First-principles data

DFT-r2SCAN run on a Si dangling bond (backed by two O and one Si) with added SH near the interface of SiO2 on Si(001) (model 2), 0.9 Å into the amorphous SiO2 from interface 1 (remark: one site in one model; the defect moves or rebonds away from this site; the site was built around H, so may be tight; a lower structure may be missing; its depth differs with its charge; not checked against measurements) finished: binding energy (positive if bound) relative to a free SH radical, Fermi level at the VBM of Si = 1.98 eV, ΔE_b (positive if bound) vs. free •SH, E_F = (E_VBM + E_CBM)/2 of Si = 2.36 eV, binding energy (positive if bound) relative to a free SH radical, Fermi level at the CBM of Si = 2.74 eV
HISS run on a Ga dangling bond (backed by two As and one O) with added SH near the interface of Al2O3 on Ga-terminated GaAs(001), 0.7 Å into the GaAs from interface 1, the upper cation-terminated (001) face of GaAs against Al2O3 (remark: one site in one model; the site was built around H, so may be tight; a lower structure may be missing; the passivant also bonds to other atoms; not checked against measurements) finished: binding energy (positive if bound) relative to a free SH radical, charge 0 before and after = 2.95 eV, ΔE_b (positive if bound) relative to a free SH radical for E_F = E_VBM(GaAs) = 1.55 eV, binding energy relative to an isolated SH radical (positive if bound), E_F at the middle of the GaAs gap = 2.36 eV, E_b(SH) relative to the isolated SH radical, E_b > 0 if bound, E_F = E_C of GaAs = 2.59 eV
DFT-HSE06 run on Ga dangling bond with three N back-bonds and added SH near the Si3N4 interface on the polar faces of GaN, Ga-face GaN(0001)/Si3N4, interface no. 1, 0.6 Å on the GaN side (remark: one site in one model; the site was built around H, so may be tight; a lower structure may be missing; the passivant also bonds to other atoms; a nearby site is lower; a lower state of another sort isn't counted; its depth differs with its charge; not checked against measurements) finished: ΔE_b (positive if bound) relative to a free SH radical for E_F = E_VBM(GaN) = 0.82 eV
DFT-HSE06 run on a Ge dangling bond (backed by two Si and one Ge) with added SH near the interface of SiO2 on relaxed Si0.5Ge0.5(001), 0.9 Å into the Si0.5Ge0.5 from interface 1 (remark: one site in one model; the site was built around H, so may be tight; a lower structure may be missing; not checked against measurements) finished: binding energy (positive if bound) relative to a free SH radical, charge 0 before and after = 2.44 eV, ΔE_b (positive if bound) relative to a free SH radical for E_F = E_VBM(Si0.5Ge0.5) = 2.44 eV, binding energy relative to an isolated SH radical (positive if bound), E_F at the middle of the Si0.5Ge0.5 gap = 2.28 eV, E_b(SH) relative to the isolated SH radical, E_b > 0 if bound, E_F = E_C of Si0.5Ge0.5 = 1.82 eV